Computed values

compound; space group; theory; result
La6NiCl11; C2/m; r2SCAN+rVV10; "energy above the convex hull 0.0 meV/atom; cohesion energy 4.89 eV per atom; density 4.32 g/cc"
CaNbVIr2; I-4m2; DFT-r2SCAN; "magnitude of the Nb quadrupole coupling constant 82.9 MHz; highest zero-field quadrupole resonance frequency of the Nb nuclei 13.8 MHz; electric field gradient Vzz at V 3.34 ×10²¹ V/m²; asymmetry parameter of the electric field gradient at V 0.00; magnitude of the V quadrupole coupling constant 4.20 MHz; highest zero-field quadrupole resonance frequency of the V nuclei 0.900 MHz"